transition-state theory on optB88-vdW//r2SCAN+rVV10 gives bis(cyclopentadienyl)dihydridomolybdenum adsorbed on a full inhibitor layer of (dimethylamino)trimethylsilane (bound by SiMe3(NMe2) + H* → SiC3H9* + C2H7N; 2.8 per nm²) on amorphous SiO2 surface with an OH density of 4.1 nm⁻² (A = 1.45 nm² per cell) (remark: not checked against measurements; one patch of a glass that a learned potential made; the slab has a lower form; with estimated vibrations) a kB T² d ln k_des/dT for molecular desorption at 250 °C of 0.68 eV, a lg(k_des/s⁻¹), molecular desorption, T = 150 °C of 8.9, a lg(k_des/s⁻¹), molecular desorption, T = 250 °C of 10.5 and a lg(k_des/s⁻¹), molecular desorption, T = 350 °C of 11.5. transition-state theory on ωB97M-V//r2SCAN+rVV10 predicts that (1,3-cyclohexadiene)(p-cymene)ruthenium adsorbed on amorphous Si3N4 with 4.3 NH2 and 4.3 NH per nm² (1.16 nm² cell) (remark: not checked against measurements; one patch of a glass that a learned potential made; the slab has a lower form) has a kB T² d ln k_des/dT for molecular desorption at 250 °C of 1.06 eV, a lg(k_des/s⁻¹), molecular desorption, T = 150 °C of 5.6, a lg(k_des/s⁻¹), molecular desorption, T = 250 °C of 8.1, a lg(k_des/s⁻¹), molecular desorption, T = 350 °C of 9.7 and a lg(k_des/s⁻¹), molecular desorption, T = 450 °C of 10.9.